Calculated properties

## WTiSn2S8 [C2/m]
HSEsol results
cell volume per atom: 22 Å3/atom

## IrRuO4 [Cmmm], 1 + 1 superlattice
LDA results
DOS near E_F (about ±0.4 eV): 0.476 states/eV per atom

## ordered LiCaBr1.5Cl1.5 [P1]
SevenNet-0 (machine-learned potential) results
alloy formation enthalpy from the R3c parent compounds LiCaCl3 and LiCaBr3: 1.917 meV per atom

## SnHfGe2 [P3m1]
r²SCAN results
ρ_calc: 6.435 g cm⁻³
average nearest-neighbor distance ⟨d_NN⟩: 2.642 angstrom
unit-cell edge length a: 4.327 angstrom
c: 21.13 angstrom
average distance from the Hf site to its 4 nearest neighbors: 2.635 angstrom

## Ag2FeInO4 [C2/m]
rev-vdW-DF2+U results
highest spin moment of any atom: 4.313 μB

## ordered NbGe0.25Sn0.75 [P-43m]
PBEsol results
formation energy from the elements: 1.3 eV per atom

## LaRh3Al2 [P6/mmm]
GAM results
formation energy from the elements: -0.7 eV per atom

## RbMnSe2 [I-4m2]
HSE06 results
DOS near E_F (about ±0.2 eV): 0.277 states/eV per atom
spin polarization P close to the Fermi level: 100 %
highest spin moment of any atom: 4.391 μB